First-principles data

Crystal & Space group & System & Theory & Remark & Result \\
\hline
HfSn₂SSe₅ & P3m1 & - & HSE06+D3 & doubtful: two programs disagree under rev-vdW-DF2 & hole eff. mass (directional harmonic avg.) 0.494 m₀ \\
HfZrSi₂ & P4/mmm & +3% uniaxial strain parallel to [100] & PBEsol & without LO-TO splitting & highest optical phonon frequency at Γ 371 cm^-1 \\
CsK3S2 & P-4m2 & on the lattice of CsRb3S2 & r2SCAN & - & bulk modulus K 12 GPa \\
W₂MoSe₃STe₂ & P1 & ordered Cm structure with 42% unlike-atom pairs & GLLB-SC & - & theoretical band-gap energy 1.36 eV \\
LaYbSe₂S & Cmc2₁ & +0.75% uniaxial strain parallel to [010] & r2SCAN & 4f levels left out & theoretical minimum vertical band gap 1.383 eV \\
scandium orthoaluminate (ScAlO₃) & P2₁/m & - & HSE06 & - & theoretical band-gap energy 6.80 eV \\
CdPb₃Se₂Te₂ & R3m & - & mBEEF & doubtful: it includes the strain energy of another functional's geometry & ΔE_f -0.44 eV/atom \\
In₃Ga₅Se₅S₃ & P3m1 & pressurized to 1 GPa & HSE06+D3 & - & mean atomic volume 24.7 Å^3/atom \\
Pb2H2Cl4 & P21/c & - & rVV10 & - & mean atomic volume 26.3 Å^3/atom \\
BaSrAg₂P₂ & P-3m1 & - & MACE-MPA-0 (machine-learned potential) & without LO-TO splitting & highest optical phonon frequency at Γ 210 cm^-1 \\
Ta₄Cr₂C₃ & P3m1 & - & r2SCAN+rVV10 & - & theoretical band-gap energy 0.00 eV \\
CH4N2S & P21/c & at 2 GPa & LDA & - & electron effective mass 0.93 m₀ \\
FeIrPtGa & F-43m & - & SevenNet-0 (machine-learned potential) & - & mean atomic volume 14.3 Å^3/atom \\
CaRuO₄ & I4₁/amd & - & vdW-DF2 & - & theoretical minimum vertical band gap 0.588 eV \\
MnRu5Co6 & Cmmm & - & PBEsol & - & electronic density of states near the Fermi level (within about 0.4 eV) 1.427 states/eV per atom; spin polarization near the Fermi level 3.11 %; maximum atom-resolved spin moment 2.020 μB \\
FrAg₂CuS₂ & C2/m & - & PET-MAD-S 1.6 (machine-learned potential) & doubtful: it relaxed to a cell whose proportions differ from the given one's by over 8%; without LO-TO splitting & highest optical phonon frequency at Γ 379 cm^-1 \\